Cu₄Hf₃Si₂ [P6̄2m], Niᵢ center by DFT-r2SCAN => binding energy of one added Ni atom -1.96 eV, volume that one added Ni atom takes up 15.7 Å³, change of the cell's net moment with one Ni atom added 0.00 μB
In3AlSb4 [P-43m], (100) surface by RPBE (remark: on (100), C nearest to In, O to Al and Sb) => energy of CO2's fragments side by side in RPBE 0.80 eV
Ca₂CdN₂ [I4/mmm] by DFT-HSE06 => calculated band gap 0.9 eV
K3VSe4 [I-42m] by G0W0 with spin-orbit coupling => calculated band gap 3.1 eV
F₄₄Pa₄Sr₇W [P1] by DFT-r2SCAN (remark: the magnetic order is undecided) => net moment 0.0 μB per atom
GaSe₃Si [P3̄1m] by r2SCAN+rVV10 => bulk modulus 37 GPa
LaO₄Y [P2₁/m] by DFT-r2SCAN => volume 16 Å³ per atom
Li2Pd2H [P4/mmm] by r2SCAN+rVV10 => shear modulus 36 GPa, Young's modulus 95 GPa
CoGaGe₂ [Cmcm] by DFT-r2SCAN => shear modulus 56 GPa, Young's modulus 144 GPa
Al₃As₄In [P4̄3m], Mg_Al center by r2SCAN, against HSE06's band edges => defect's acceptor level, above the valence-band top 0.12 eV, defect's deepest level, from the nearer band edge 0.12 eV
Mg₃Te₄Zn [P4̄3m] by DFT-r2SCAN => density 4.16 g/cm³, energy above competing phases 14 meV/atom, cohesive energy 2.88 eV/atom
TiNb2C2 [C2/c], (10-1) surface by DFT-r2SCAN (remark: on (10−1), next to Nb and Ti) => energy of H2O's fragments side by side in r2SCAN -2.96 eV
Mg16Co15Ge16As [I-42m] by DFT-r2SCAN => shear modulus 50 GPa, Young's modulus 126 GPa
Hf12Sn3TcO32 [C2] by PBE0 (remark: the magnetic order is undecided) => net moment 0.1 μB per atom
NiO₆SrTe [P312] by DFT-r2SCAN => shear modulus 55 GPa, Young's modulus 141 GPa
Hf4TaRu5 [P4/mmm], (111) surface by DFT-r2SCAN => work function 4.2 eV
disilver sulfide [P2₁/c] by DFT (LDA) => energy of formation 0.0 eV per atom [experiment: formation enthalpy = -32 kJ/mol (acanthite, 298.15 K)]
S₂SeZn₃ [P3m1], neutral v_Zn center, under zinc-rich conditions by r2SCAN+rVV10 => defect formation energy 3.6 eV
B₂BiInO₆ [C2] by DFT-HSE06 => energy of formation -1.9 eV per atom
Mo₇RhSe₁₆ [P1] by r2SCAN+rVV10 => density 6.79 g/cm³, energy above competing phases 93 meV/atom, cohesive energy 4.43 eV/atom
Cu₄LaZn₈ [I4/mmm] by DFT-r2SCAN => shear modulus 31 GPa, Young's modulus 84 GPa
half-Heusler CuMgSn by DFT-r2SCAN => density 5.83 g/cm³, energy above competing phases -34 meV/atom, cohesive energy 3.13 eV/atom, states at Fermi level 0.32 per eV per atom
FO₁₂Ra₅V₃(0001) surface [P6₃/m] by r2SCAN+rVV10 (remark: the crystal distorts in a learned potential) => semilocal electron affinity 1.09 eV, semilocal ionisation energy 5.47 eV
La2TiO5 [Pnma] by DFT-r2SCAN => net moment 0.0 μB per atom